Simulation summary

Within r2SCAN with HSE06 band edges, substitutional nickel on the aluminum site in ordered Ga0.75Al0.25P [P-43m] (atomically ordered alloy, growth limit most favourable to defect formation, nickel and aluminum chemical potentials of -0.66 and -1.19 eV, respectively, measured from the elements) (remark: an unsure finite-size correction; not checked against measurements) is found to have a defect formation energy at the valence band maximum (q = -3) of 6.52 eV.

Within r2SCAN+rVV10 with HSE06 band edges, a cobalt interstitial in ordered AlSb0.5As0.5 [P-4m2] (ordered alloy, under the most favorable growth conditions for the defect, Δμ_Co = -0.6 eV relative to the elemental phase) (remark: a lower state may be missing; not checked against measurements) is found to have a defect formation energy at the valence band maximum (q = +1) of 1.15 eV, a defect formation energy at the valence band maximum (q = -1) of 4.24 eV and a defect formation energy at mid-gap of 1.81 eV.

Within r2SCAN with HSE06 band edges, Se on O's site in rutile GeO2 [P42/mnm] (in the growth that favours it most, with chemical potentials relative to the elements of -0.47 eV for Se and -2.73 eV for O) (remark: an unsure finite-size correction; not checked against measurements) is found to have a defect formation energy at the valence band maximum (q = +4) of -0.81 eV and a defect formation energy at the valence band maximum (q = +3) of 0.97 eV.

Within r2SCAN with HSE06 band edges, substitutional bromine on the arsenic site in ordered In0.25Al0.75As [P-43m] (atomically ordered alloy, growth limit most favourable to defect formation, bromine and arsenic chemical potentials of -1.62 and -0.78 eV, respectively, measured from the elements) (remark: the defect may not keep this charge in a larger cell; not checked against measurements) is found to have a defect formation energy at the valence band maximum (q = -3) of 10.42 eV.

Substitutional indium on the tin site in inverse spinel Zn2SnO4 [P4_122] (dopant-favourable growth limit, (Δμ_In, Δμ_Sn) = (-2.98, -3.41) eV with respect to the elements) was studied in r2SCAN with HSE06 band edges (remark: not checked against measurements), where its defect formation energy at the valence band maximum (q = +1) equals 1.67 eV, its defect formation energy at the valence band maximum (q = -1) equals 2.87 eV and its defect formation energy at mid-gap equals 1.23 eV.

Substitutional beryllium on the tantalum site in ferroelectric LiTaO3 [R3c] (dopant-favourable growth limit, (Δμ_Be, Δμ_Ta) = (-4.85, -8.51) eV with respect to the elements) was studied in r2SCAN with HSE06 band edges (remark: not checked against measurements), where its defect formation energy at the valence band maximum (q = +3) equals 0.67 eV, its defect formation energy at the valence band maximum (q = +2) equals 1.20 eV, its defect formation energy at the valence band maximum (q = +1) equals 2.93 eV, its defect formation energy at the valence band maximum (q = 0) equals 4.88 eV, its defect formation energy at the valence band maximum (q = -3) equals 10.89 eV and its defect formation energy at mid-gap equals 2.73 eV.

Within r2SCAN+rVV10 with HSE06 band edges, a manganese interstitial in InSb (growth conditions chosen to minimise the dopant's formation energy, Mn chemical potential -0.21 eV referenced to the element) (remark: an unsure finite-size correction; a lower state may be missing; not checked against measurements) is found to have a defect formation energy at the valence band maximum (q = +2) of 0.41 eV and a defect formation energy at mid-gap of 0.77 eV.

Within r2SCAN with HSE06 band edges, interstitial Cu in GaAl3P4 [P-43m] (an ordered alloy, in the growth that favours it most, with chemical potentials relative to the elements of 0 eV for Cu) (remark: a lower state may be missing; not checked against measurements) is found to have a defect formation energy at the valence band maximum (q = +1) of -0.03 eV and a defect formation energy at mid-gap of 1.12 eV.